Calculated properties

Calculations on the (11-20) surface of 3R-CaSi2 [R-3m] (3.8 Å film) with GGA-PBEsol yield a work function Φ of 3.08 eV.

With GGA-PBE, we obtain for Ge on the In site in monoclinic Sc$_3$InN$_4$ [C2/m] (1-in-4 replacement) an a-axis lattice constant of 13.99 Å, a lattice parameter b of 3.211 Å, a c of 10.58 Å, a mean dopant–neighbour distance over the 6 closest atoms of 2.156 Å and a ΔV$_{atom}$/V$_{atom}$ of -1.925 %.

Calculations on the (001) surface of HfZrO4 [P-421m] (19.3 Å film) with GGA-PBE yield an IP of 5.54 eV.

With GGA-PBE, we obtain for a (110)-oriented B2 CoFe surface (thickness t = 6.0 Å) a mean nearest-neighbor separation of 2.435 Å, a film thickness t from the outermost nuclear positions of 4.048 Å and a minimum interatomic distance of 2.400 Å.